First-principles data

According to DFT-PBEsol, the band of the Si-Cl stretch of Cl bonded to Si (one mode per cell) at the reacting site after the step AsCl3(g) → AsCl2* + Cl* (at the two atoms of one dimer (bare Si and bare Si)) on Si(001)-(2×1):Cl surface (termination intact outside the sites involved) (lateral cell size 2.4 nm²) (remark: the product may have lower forms) has a harmonic frequency ω of 538 cm^-1.
According to DFT-PBEsol, the band of the symmetric Ru-O stretch of O bonded to three Ru (2 modes per cell) at the reacting site after the step O2 → O* + O* (O2 dissociates at its O-O bond) on bare Ru(0001) surface (lateral cell size 1.0 nm²) (remark: such values missed their lab check in r2SCAN+rVV10; the product may have lower forms) has an intensity-weighted harmonic frequency ΣI_iω_i/ΣI_i of 541 cm^-1.